First-principles data

SnAgPd2 (110) surface (space group Fm-3m), slab thickness = 9.0 Å
functional: DFT (r2SCAN)
computed Eg: 0.00 eV

AlInSc2C (space group P4/mmm)
functional: SevenNet-l3i5 (machine-learned potential)
G_Hill: 51.42 GPa
E_Hill: 132.4 GPa
elastic stiffness coefficient c11: 204.5 GPa
elastic stiffness coefficient c12: 21.09 GPa
elastic stiffness coefficient c13: 76.20 GPa
elastic stiffness coefficient c33: 184.1 GPa

ZrTi3V8 (space group P3m1), Hf substituting for V (site 1 of 4), 1 in 24
functional: DFT (PBEsol)
ΔE_sub: 0.78 eV

Al6NiFe5 (space group Cmmm)
functional: DFT (PBEsol)
lowest zone-center optical phonon frequency (negative if imaginary): 130.2 cm^-1